| Crystal | Space group | System | Functional | Remark | Result | observed |
|---|---|---|---|---|---|---|
| MgPb₃Sn₂Te₆ | P3m1 | - | PET-OMAD-S (machine-learned potential) | - | B0 42 GPa | - |
| ordered Hf₁.₅Ti₀.₅CN | Pmm2 | lattice fixed to that of Hf₃ZrC₂N₂ | r2SCAN+rVV10 | - | density of states within about 0.2 eV of the Fermi energy 0.226 states/eV per atom | - |
| Ag₂CdVTe₄ | I4̄2m | -1% strain applied along the [001] axis | r2SCAN | without LO-TO splitting | highest phonon wavenumber at q = 0 (without LO–TO splitting) 262 cm^-1 | - |
| ordered Cs₀.₅Rb₀.₅AuClF₂ | Cm | - | PET-MAD-S 1.6 (machine-learned potential) | - | polycrystalline shear modulus in the Voigt-Reuss-Hill approximation 5.75 GPa; E_Hill 15.10 GPa; highest Γ-point phonon frequency of the simulation cell 583.2 cm^-1; mixing enthalpy with respect to C2/m CsAuClF₂ and C2/m RbAuClF₂ 0.733 meV/atom; Poisson's ratio from the Hill-averaged bulk and shear moduli 0.314; polycrystalline longitudinal elastic wave velocity vl 2.066 km/s | - |
| Zr₂RuZn | P4/mmm | - | HSE06 | - | volume per atom 18 Å³ per atom | - |
| A-type Gd₂O₃ | - | -2.4% equibiaxial strain in (101̄0) | PBEsol | - | unit cell dimension c 5.694 angstrom; crystal density 8.844 g/cm3; average distance from each atom to its closest neighbor 2.283 angstrom; smallest first-neighbour distance of oxygen 2.230 angstrom; largest O–ligand distance in the first coordination shell 2.698 angstrom; relative change in the (101̄0) interplanar spacing 3.212 % | unstrained Gd2O3 (phase not stated): density 7.41 g/cm³ (theoretical (fully dense)) |
| GaAl6P7 | R3m | - | HSE06 | - | electron band mass 0.32 m_e | - |
| Ca₂CN₂Cl₂ | C2/m | - | r2SCAN | without LO-TO splitting | highest phonon wavenumber at q = 0 (without LO–TO splitting) 2086 cm^-1 | - |